Formula & Space group & Case & Theory & Remark & Result \\
\hline
Ba$_4$PbAt$_4$ & - & film with its surfaces parallel to the (001) planes, about 11 Å thick (on the ordered crystal's own axes), with Cl for the outermost At & DFT (r2SCAN) & - & valence band maximum below the vacuum level 2.6 eV \\
orthorhombic BeHgZnS$_3$ & Imm2, orthorhombic & - & DFT (r2SCAN) & - & V/N 20 A^3/atom \\
Pd8InSn2 & Immm & - & hybrid DFT (HSE06) & - & average DOS within approximately ±0.4 eV of the Fermi level 0.249 states/eV per atom \\
tetragonal PrCoGe$_3$ & I4mm, tetragonal & (100) slab, 4.2 Å film & PBEsol+DMFT & - & long-time d-shell moment in the paramagnet (maximum over sites) 0.415 Bohr magnetons; max. instantaneous d moment 1.447 Bohr magnetons; m*/m$_{band}$ 1.409 \\
tetragonal WMn$_2$Ga & P4/mmm, tetragonal & (110) slab, 8.4 Å film & DFT (r2SCAN) & doubtful & E$_{vac}$ − E$_F$ 4.7 eV \\
LaSi & - & (001) film, about 12 Å thick, with Sr for the outermost La & DFT (PBEsol) & - & average DOS within approximately ±0.2 eV of the Fermi level 0.824 states/eV per atom \\
monoclinic Sr$_4$Ga$_2$SiGeN$_2$ & Pm, monoclinic & - & PBEsol+D3(BJ) & doubtful: it includes the strain energy of another functional's geometry & formation energy -0.7 eV/atom \\
CaZrCu2 & P4/mmm & neutral Cu vacancy, 32-atom cell, from the pure elements & hybrid DFT (HSE06) & doubtful: it includes the strain energy of another functional's geometry & formation enthalpy 1.0 eV \\
rhombohedral Sc$_4$Ir$_2$Au & R-3m, rhombohedral & Hf incorporated on the Sc sublattice (11-fold site), 1 in 16 & hybrid DFT (HSE06) & - & average DOS within approximately ±0.4 eV of the Fermi level 0.401 states/eV per atom \\
Rb3PtH5 & P4/mbm & Ga substituting for Pt, 1 in 4 & vdW-DF-cx & - & total magnetic moment per cell 0.997 Bohr magnetons; largest atomic spin magnetic moment 0.077 Bohr magnetons \\
cotunnite PbCl2 & Pnma & (001) surface, 19.9 Å film & DFT (r2SCAN) & - & surface energy 0.3 J m⁻² \\
RbK3Na2As2 & P3m1 & - & DFT (r2SCAN) & - & unit-cell edge length a 5.348 Å; unit cell dimension c 10.73 Å \\
monoclinic lutetium pyrosilicate & P2$_1$/c, monoclinic & (010) slab, 10.6 Å film & PBEsol+D3 & - & valence band maximum below the vacuum level 6.5 eV \\
trigonal Ga$_5$AlN$_3$As$_3$ & P31m, trigonal & - & DFT (PBEsol) & - & formation energy -0.2 eV/atom \\
B-niobium pentoxide & - & Y incorporated on the Nb sublattice, 8.33% Y & DFT (r2SCAN) & - & total magnetic moment per cell 2 Bohr magnetons; largest atomic spin magnetic moment 0.745 Bohr magnetons \\
chalcopyrite zinc tin antimonide & - & vanadium incorporated on the Sn sublattice, 25% V & DFT (PBEsol) & doubtful: the moment doesn't fit the electron count, so bands are partly filled on this k-mesh & calculated E$_{gap}$ (HOMO-LUMO) 0.000 eV \\
hexagonal Cu$_6$InGa & P-6m2, hexagonal & Li incorporated on the Cu sublattice (site 1 of 2), 1 in 36 & HISS & - & average DOS within approximately ±0.4 eV of the Fermi level 0.226 states/eV per atom \\
rock-salt plutonium monoantimonide & - & (001) slab, 12.3 Å film & HSE12 & - & magnetic moment per atom 2.5 μ_B/atom \\
trigonal HfV$_3$Al$_2$C$_2$ & P3m1, trigonal & Ti incorporated on the vanadium sublattice (site 3 of 3), 1 in 12 & DFT (r2SCAN) & - & unit-cell edge length a 2.988 Å; unit cell dimension c 13.52 Å; avg. dopant–NN distance (3 neighbors) 2.094 Å; volume change per atom 0.830 % \\
TaMoSe4 & Cm & sheet, 1 layer & rev-vdW-DF2 & doubtful: it includes the strain energy of another functional's geometry & formation energy -0.7 eV/atom \\
A15 Nb$_3$Ir & - & Mn incorporated on the Nb sublattice, 1 in 24 & DFT (PBEsol) & - & average DOS within approximately ±0.4 eV of the Fermi level 0.782 states/eV per atom; spin polarization near E$_F$ 1.56 %; largest atomic spin magnetic moment 2.169 Bohr magnetons \\
cubic dizirconium carbide & - & (001) slab, 7.0 Å film & DFT (LDA) & - & average DOS within approximately ±0.2 eV of the Fermi level 0.782 states/eV per atom \\
TaVSi & P-62m & neutral V-on-Ta antisite, 27-atom cell & mBEEF & doubtful & average DOS within approximately ±0.4 eV of the Fermi level 0.387 states/eV per atom; spin polarization near E$_F$ -22.27 %; total magnetic moment per cell 11.34 Bohr magnetons; largest atomic spin magnetic moment 1.535 Bohr magnetons \\
AlAs$_{2}$Ga$_{3}$InP$_{3}$ & Cm & - & DFT (r2SCAN) & - & electron effective mass 0.11 m0 \\